Computed values

HISS run on O vacancy with added H and OH near the interface of nitrided SiO2 on the polar faces of 4H-SiC, 0.9 Å into the amorphous SiO2 from interface 1, the Si face, (0001), of 4H-SiC against nitrided SiO2 (remark: one site in one model; one charge is only metastable; a lower structure may be missing; its rebonding leaves an atom further out short of a bond; the defect moves or rebonds away from this site; the same calculation in HSE06 missed its lab check) finished: transition level above valence band of 4H-SiC (+1/0) = -0.01 eV